DFT results

RPBE//rev-vdW-DF2 gives AlH3(N(CH3)3) adsorbed on Al/Ni-terminated NiAl(110) precovered with 12.8 Al per nm² (lateral cell area: 0.94 nm²) (remark: the same calculation in rev-vdW-DF2 missed its lab check on clean surfaces) an adsorption energy, with more negative values meaning stronger binding of -0.41 eV and a change in adsorption energy relative to the clean surface (positive = weaker binding) of 0.64 eV.

r2SCAN + T-matrix and Boltzmann transport predicts that Zn on Ga's site in alpha-Ga2O3 (R-3c) (charge -1, no free-carrier scattering, averaged over directions) (remark: this method missed its lab check on dopants that give free carriers; the defect's scattering is probably a little low) has a threshold defect concentration (10% decrease in lattice thermal conductivity κ$_{lat}$, 300 K) of 4.5e+20 cm^-3.